First-principles data

Nb_W+P_Se complex, two substituents on neighbouring sites, in isolated free-standing monolayer 2H-WSe₂ by dielectric-dependent range-separated hybrid r²SCAN (remark: such values missed their lab check) => (2-/-) defect level above the top of the valence band 1.91 eV, (2-/-) defect level below the bottom of the conduction band 0.67 eV, ε(-1/-2) vs. vacuum -3.86 eV
single interstitial Cd atom in a-Si₃N₄, energetically preferred site of each cell, arithmetic mean over cells by DD-PBE0 on r²SCAN geometries (remark: not checked against measurements; a learned potential made the glass; the guest binds to a flaw of the glass in some cells) => (0/2+) defect level above the top of the valence band 2.26 eV
diamond cubic Si (Fd-3m), In on Si's site next to interstitial O, net spin 1 μB at charge 0 and 0 μB at charge -1 by HSE06 (remark: the pair isn't bound at some charges) => (-/0) defect level above the top of the valence band 0.35 eV, (-/0) defect level below the bottom of the conduction band 0.79 eV
baddeleyite (ZrO₂), interstitial C, total spin moment of 1 μB in the +3 charge state and 0 μB in the +2 charge state, with a metastable structure in the +2 charge state by DD-r²SCAN (remark: one charge is never the lowest (negative U)) => (2+/3+) defect level above the top of the valence band 3.01 eV, (2+/3+) defect level below the bottom of the conduction band 3.00 eV
BiSbTe₃ (#10), Sb-site Ga, alloy with an ordered atomic arrangement by DD-RSH-CAM (remark: an unsure finite-size correction; a charge may not be stable; a lower state may be missing; spin-orbit coupling matters here, and is left out; this method missed its lab check) => (2-/0) defect level above the top of the valence band 0.31 eV, (2-/0) defect level below the bottom of the conduction band 0.16 eV
monoclinic HfO2 (P21/c), W on Hf's site by DD-RSH-CAM (remark: spin-orbit coupling matters here, and is left out; less sure for a partly filled d or f shell) => (3-/-) defect level above the top of the valence band 6.18 eV, (3-/-) defect level below the bottom of the conduction band 0.66 eV, (4-/3-) defect level above the top of the valence band 6.44 eV, (4-/3-) defect level below the bottom of the conduction band 0.40 eV
gallium aluminum nitride (GaAl₇N₈) (#8), Al-site Gd, ordered alloy, Wyckoff position 2a, coordinated by 4 N at an average distance of 1.90 Å by HSE06 (remark: the host's gap may be too narrow; 4f levels left out) => (0/+) defect level above the top of the valence band 0.22 eV, (0/+) defect level below the bottom of the conduction band 5.01 eV
α-quartz SiO2 (P3221), Ge on Si's site next to Zr on Si's site, net spin 0 μB at charge 0 and 1 μB at charge -1 by r2SCAN (remark: the same atoms are lower as another defect; the pair isn't bound at some charges; this method missed its lab check) => (-/0) defect level above the top of the valence band 5.79 eV, (-/0) defect level below the bottom of the conduction band 0.82 eV
an extra Sb atom in amorphous AlN, mean over cells' lowest sites by r²SCAN+rVV10 on r²SCAN geometries (remark: not checked against measurements; a learned potential made the glass; charge or spin leaves the guest in some cells) => (0/+) defect level above the top of the valence band 2.08 eV, (-/0) defect level above the top of the valence band 2.12 eV
interstitial oxygen in amorphous indium gallium zinc oxide (In:Ga:Zn = 3:2:1), site hosting a peroxo group at defect charge 0, one O bound to two In (2.13, 2.27 Å) and the other to three In (2.23, 2.25, 2.34 Å) by r2SCAN (remark: a learned potential made the glass; not checked against measurements, and a related check on crystals missed; a single hole may be bound too weakly; one site in one model) => (-/0) defect level above the top of the valence band 0.57 eV, (2-/-) defect level above the top of the valence band 0.37 eV
4H-SiC (P63mc), vanadium (V, which isn't a vacancy) on C's site, on the 2a site with 4 Si neighbours at a mean 1.89 Å by HSE06 (remark: less sure for a partly filled d or f shell; the host's gap may be too narrow; this method missed its lab check) => (2+/3+) defect level above the top of the valence band 0.62 eV, (2+/3+) defect level below the bottom of the conduction band 2.52 eV, (+/2+) defect level above the top of the valence band 1.23 eV, (+/2+) defect level below the bottom of the conduction band 1.90 eV, (0/+) defect level above the top of the valence band 1.81 eV, (0/+) defect level below the bottom of the conduction band 1.33 eV
α-TeO₂, interstitial Au by r²SCAN with HSE06 band edges (remark: a lower state may be missing; spin-orbit coupling matters here, and is left out; less sure for a partly filled d or f shell; the carriers may be the host's own; the host's gap may be too narrow) => (-/+) defect level above the top of the valence band 2.50 eV, (-/+) defect level below the bottom of the conduction band 1.67 eV